Calculated properties

Q: What does LAK on r²SCAN geometries give for a Ga atom (bonded to 4 O at 1.81 to 1.86 Å) in amorphous InGaZnO4 of low density (5.24 g/cm³) (defect-free, quenched sample 4) (remark: such values missed their lab check; a learned potential made the glass)?
A: The ⁷¹Ga quadrupole coupling C_Q (eQV_zz/h) is 16.1 MHz.